Calculated properties

## GaAs grown at 900 °C (anion share 0.5) with Be at a doping level of 10^18.85 cm⁻³
Our DFT code (r2SCAN) results
decimal logarithm of the hole number density per cubic centimetre: 18.85
acceptor level EA: 0.0202 eV
common logarithm of the compensating charge per cubic centimetre: 12.99
supersaturation Δμ: -0.964 eV

## WSe₂ grown at 600 °C (anion share 0.15) with Nb at a doping level of 10^20.7 cm⁻³
VASP (PBEsol with hybrid band edges) results
decimal logarithm of the hole number density per cubic centimetre: 20.70
acceptor level EA: 0.139 eV
supersaturation Δμ: 0.205 eV

## germanium containing 10^20.18 gallium atoms per cm³ and grown at 600 °C
Our DFT code (r2SCAN) results
decimal logarithm of the hole number density per cubic centimetre: 20.18
supersaturation Δμ: -0.404 eV

## InSe grown at 650 °C (anion share 1) with Cd at a doping level of 10^17.7 cm⁻³
Our DFT code (r2SCAN) results
decimal logarithm of the hole number density per cubic centimetre: 17.54
common logarithm of the compensating charge per cubic centimetre: 14.9
supersaturation Δμ: 0.0253 eV

## 3C polytype of SiC containing 10^20.4 Al dopant atoms/cm³ after 2000 °C growth in a 10^−1 bar hydrogen ambient with anion share 1 followed by annealing at 1200 °C
VASP (PBEsol with hybrid band edges) results
remark: hydrogen from H2 or its compound with the anion, whichever gives it the lower chemical potential
decimal logarithm of the hole number density per cubic centimetre: 20.37
acceptor level EA: 0.0839 eV
supersaturation Δμ: 0.339 eV

## GaAs, doped with 10^19.2 cm⁻³ Zn, grown at 850 °C with anion share 0.48
VASP (PBEsol with hybrid band edges) results
decimal logarithm of the hole number density per cubic centimetre: 19.20
log₁₀ solid solubility (cm⁻³): 19.98
supersaturation Δμ: -0.350 eV

## silicon containing 10^19.9 gallium atoms per cm³ and grown at 1200 °C
VASP (PBEsol) results
decimal logarithm of the hole number density per cubic centimetre: 19.90
acceptor level EA: 0.0362 eV
log₁₀ solid solubility (cm⁻³): 20.35
supersaturation Δμ: -0.174 eV

## SnS with a SnSe content of 50% and sodium doping of 10^19.6 cm⁻³, for a growth temperature of 650 °C and an anion share of 0.9
VASP (PBEsol with hybrid band edges) results
decimal logarithm of the hole number density per cubic centimetre: 19.74
common logarithm of the compensating charge per cubic centimetre: 15.15
log₁₀ solid solubility (cm⁻³): 20.39
supersaturation Δμ: -0.315 eV